CuCoGaO4 [Imma, #74]; PBEsol+DMFT (remark: not the ground state); largest paramagnetic-state d-shell local moment at long times 3.790 μB; largest instantaneous d-shell magnetic moment 3.815 μB
Ni8Au [I4/mmm, #139], Pd-for-Ni substitution (PdNi) (next to 2 Au and 10 Ni), dopant: Pd, 12.5%; mBEEF; electronic DOS in a window of about ±0.4 eV centered on the Fermi energy 1.031 states/eV per atom; spin polarization ratio near the Fermi energy -72.09 %; net magnetic moment of the simulation cell (spin only) 5.672 μB; maximum site-projected spin moment 0.832 μB
MgSc4Al5 [P4/mmm, #123], (110) facet, t_film = 4.5 Å; PBEsol; surface energy σ 1.20 J/m²
Pd2Au2Bi [P4/mbm, #127], (100) facet, t_film = 3.6 Å; HSE06; theoretical bandgap energy 0.00 eV
CdAs2 [I4_122, #98], Ta-for-Cd substitution (TaCd), 1 of 8 replaced; HSE06 (remark: doubtful: the moment doesn't fit the electron count, so bands are partly filled on this k-mesh); theoretical occupied-unoccupied gap 0.000 eV; net magnetic moment of the simulation cell (spin only) 2 μB; maximum site-projected spin moment 1.116 μB
SrCu2O4 [I4_1/a, #88], Ni-for-Cu substitution (NiCu), 1 of 8 replaced; r2SCAN; net magnetic moment of the simulation cell (spin only) 1 μB; maximum site-projected spin moment 0.758 μB
HfGe4SiN8 [R3m, #160], neutral N vacancy (VN) (next to 1 Si), calculated in a cell of 28 atoms; HSE06; theoretical largest energy gap near the Fermi level 0.407 eV; theoretical occupied-unoccupied gap 0.000 eV
Hf2PtGe2 [C2/m], (010) surface, 4.0 Å film; r2SCAN; surface energy σ 1.67 J/m²
Au6CuSn12 [R-3, #148], (11-20) facet, t_film = 12.1 Å; HSE06; theoretical bandgap energy 0.00 eV
Bi3AsSe3 [P2_1/m, #11], (010) facet, t_film = 6.3 Å; PBEsol; E_vac − EF 4.68 eV
Y3Ag8, (001) surface slab, ~11 Å slab cut parallel to the {210} planes of the cubic parent structure; HSE12s; electronic DOS in a window of about ±0.2 eV centered on the Fermi energy 0.415 states/eV per atom
Zr5Ga3O [P63/mcm], Pb substituting for Zr (17-fold site), 1 in 20; PET-OMAD-S (machine-learned potential); substitution energy 2.18 eV
ScCo4Zn [F-43m], neutral Co-on-Sc antisite, 24-atom cell; r2SCAN; mean outward NN displacement Δr around the defect -0.056 angstrom; maximum atomic displacement in the host lattice 0.075 angstrom
Y3Cu8Ga [Cm], Zn substituting for Cu (site 2 of 4), 1 in 24; PET-OMat-S (machine-learned potential); substitution energy -0.22 eV
Ag2Te3 [Immm, #71], (010) facet, t_film = 8.7 Å; HISS (remark: doubtful: it includes the strain energy of another functional's geometry); surface energy σ 0.39 J/m²
Cu2In2SiGeSe8 [C2, #5]; PET-OMAD-S (machine-learned potential); formation energy per atom -0.38 eV per atom
BaIrSO [P2_1/m, #11]; MACE-MPA-0 (machine-learned potential) (remark: doubtful: it relaxed to a cell whose proportions differ from the given one's by over 8%); ω_max(Γ) of the simulation cell 515.5 cm-1; BaIrO2–BaIrS2 mixing energy (Cmcm endmembers as reference) 27.66 meV/atom
Sc4AsTe3 [I4/mmm, #139]; PBEsol; electronic DOS in a window of about ±0.2 eV centered on the Fermi energy 0.517 states/eV per atom; polycrystalline shear modulus in the Voigt-Reuss-Hill approximation 37.29 GPa; polycrystalline Young's modulus (Hill) 95.51 GPa; c11 182.7 GPa; c12 22.76 GPa; c13 25.43 GPa
TiPt3Se8 [P-3m1, #164], neutral Se vacancy (VSe) (site 2 of 4), calculated in a cell of 36 atoms; r2SCAN+D3(BJ) (remark: doubtful: the average over energy may be far from the value at the Fermi level itself, and can even change the other way); electronic DOS in a window of about ±0.4 eV centered on the Fermi energy 0.290 states/eV per atom
WHfTe4 [Cm, #8]; HSE06; theoretical bandgap energy 0.00 eV
CuC4N2H4Cl2 [C2/m, #12], 2D slab, 3L; r2SCAN+D3(BJ)-ATM; cleaving energy 0.30 J/m²
CdHg4SSe4 [I-4m2, #119]; r2SCAN; formation energy per atom -0.35 eV per atom
Ir2Rh [I4_1/amd, #141], (001) facet, t_film = 17.2 Å; optB88-vdW (remark: doubtful: it includes the strain energy of another functional's geometry); surface energy σ 2.92 J/m²
Al5P4Sb [Cm, #8], neutral P vacancy (VP) (site 3 of 4), 30-site supercell, all Δμ = 0 relative to the elemental phases; PBEsol (remark: doubtful: it relaxed to a cell whose proportions differ from the given one's by over 8%); ΔEf 4.08 eV